Calculated properties

Si(110) with H termination away from the reaction site, reaction PH3(g) → PH2* + H* (dissociative adsorption; PH2 goes to the Si atom and H to the Ge atom) at two bonded surface atoms (bare Si and bare Ge), lateral cell area of 1.25 nm² / transition-state theory on HSE06-D3(BJ)//r²SCAN+rVV10 with a CCSD(T) cluster correction (remark: r2SCAN+rVV10 missed its lab check on barriers) / log₁₀ of the rate of crossing the barrier from the gas, per free site, in s⁻¹, at p = 1 Torr and T = 400 °C 2.9 / log₁₀ of the rate of crossing the barrier from the gas, per free site, in s⁻¹, at p = 1 Torr and T = 600 °C 2.8 / log₁₀ of the rate of crossing the barrier from the gas, per free site, in s⁻¹, at p = 1 Torr and T = 800 °C 2.7 / log₁₀ of the rate of crossing the barrier from the gas, per free site, in s⁻¹, at p = 1 Torr and T = 1000 °C 2.7 / common logarithm of the rate constant in s⁻¹ for the adsorbed reactant to cross the barrier at 400 °C 6.4 / common logarithm of the rate constant in s⁻¹ for the adsorbed reactant to cross the barrier at 600 °C 7.8